Calculated properties

PBE+D3(BJ) run on ZnSnSe₂ in R3m, #160 finished: average electron effective mass = 0.34 m_0
rev-vdW-DF2 run on GaSe in C2/m, sheet, 3 layers finished: average electron effective mass = 0.33 m_0
BLYP run on Al₂Ga₄InYN₈ in Cm, #8 finished: average electron effective mass = 0.19 m_0
PBE+D3(BJ) run on PbSnMg₂O₄ in I4mm, #107 finished: average electron effective mass = 0.53 m_0
rSCAN run on TaCu₃SeS₃ in R3m, #160 finished: average electron effective mass = 1.18 m_0
r²SCAN run on Si₂GeS₆ in C2, #5 (remark: doubtful) finished: average electron effective mass = 0.65 m_0
non-SCC DFTB+LJ (tight binding) run on 3R-MoS2 in R3m, sheet, 3 layers finished: average electron effective mass = 0.57 m_0
PBE+D3(BJ) run on Cd3HgCl5Br3 in Cm, sheet, 2 layers finished: average electron effective mass = 0.56 m_0
PBEsol+U run on MgGeTi2O6 in R3 finished: average electron effective mass = 2.30 m_0
GGA-PBEsol run on SnHfO₄ in Pmma, #51 finished: average electron effective mass = 0.80 m_0
GGA-PBE run on SnNiLa₂O₆ in P2₁/c, #14 (remark: doubtful) finished: average electron effective mass = 1.84 m_0
DFT-LDA run on Sc3InGa2N6 in P3m1 finished: average electron effective mass = 0.28 m_0
GGA-PBE run on AlZnScO₄ in R3m, #160 finished: average electron effective mass = 0.40 m_0
r²SCAN run on ZnMgSiGeO₆ in R3, #146 finished: average electron effective mass = 0.36 m_0
PBEsol+U run on Ba2GaVO6 in Fm-3m finished: average electron effective mass = 1.63 m_0
GGA-PBE run on ZrHfGe₂O₈ in I4̄m2, #119 finished: average electron effective mass = 0.49 m_0
r²SCAN+D3(BJ) run on tetradymite (Bi₂Te₂S) in R3̄m, #166 finished: average electron effective mass = 0.11 m_0
PBE+D3(BJ) run on MoW₃S₄O₄ in Cm, #8 finished: average electron effective mass = 0.65 m_0
GGA-PBEsol run on K₃CsF₄ in Pm3̄m, #221 finished: average electron effective mass = 0.50 m_0
GGA-PBE run on ZnHgCdTe₃ in Imm2, #44 finished: average electron effective mass = 0.03 m_0
GGA-PBE run on SnGeSi2O8 in Immm finished: average electron effective mass = 0.31 m_0
GGA-PBEsol run on Mo₂TeS₃, isolated sheet finished: average electron effective mass = 0.62 m_0
GGA-PBEsol run on PtCs₂Cl₃I₃ in R3m, #160 finished: average electron effective mass = 0.79 m_0
GGA-PBE run on VTiHf₂O₈ in Cm, #8 (remark: doubtful) finished: average electron effective mass = 2.80 m_0
GGA-PBE run on YInAlN3 in Imm2 finished: average electron effective mass = 0.15 m_0
r²SCAN+D3(BJ) run on α-MgCl₂, isolated sheet, 1 layer finished: average electron effective mass = 0.41 m_0
optB88-vdW run on Mo₂SSe₃ in Cm, #8, isolated sheet, 3 layers finished: average electron effective mass = 0.60 m_0
PBE+D3(BJ) run on TiNiCl₆ in R3, #146, isolated sheet, 2 layers (remark: doubtful) finished: average electron effective mass = 6.67 m_0
mBJ run on Hf₃Sn₄GeN₈ in Pm, #6 finished: average electron effective mass = 0.51 m_0
BLYP run on Al₅YN₆ in C2/m, #12 (remark: doubtful) finished: average electron effective mass = 0.42 m_0
r²SCAN run on Ga₂InY₃N₆ in Cm, #8 finished: average electron effective mass = 0.19 m_0
r²SCAN run on HgZnCd₃SeTe₄ in C222, #21 finished: average electron effective mass = 0.07 m_0